Calculated properties

With LDA, we obtain for tetragonal FeRbCsH4 (I-4m2, no. 119) (remark: doubtful: it includes the strain energy of another functional's geometry) a formation energy referenced to the I4/mmm phases of Cs2FeH4 and Rb2FeH4 of 6.107 meV atom⁻¹.
With r²SCAN, we obtain for Ni substituting for Pd (Ni_Pd) (site 2 of 4) in tetragonal Bi2Pd9Pt (P4/mmm, no. 123) (1 out of 18) a substitutional energy of 0.81 eV.
With HSE06, we obtain for the (11-20) surface of CaLaPd4Ga2 (P-6m2) (6.5 Å film) (remark: doubtful: it includes the strain energy of another functional's geometry) a γ_surf of 1.05 J m-2.
Calculations on tetragonal AgLi2PSe4 (I-42m, no. 121) with rMGGAC yield a strong optical absorption onset E_onset at 10 μm⁻¹ of 2.777 eV, a reflectance (589 nm) of 18.70 %, a real part of the complex refractive index at 589 nm of 2.523, a k (589 nm) of 0.000, a real part of the complex refractive index at 193 nm of 2.083 and a k (193 nm) of 0.735.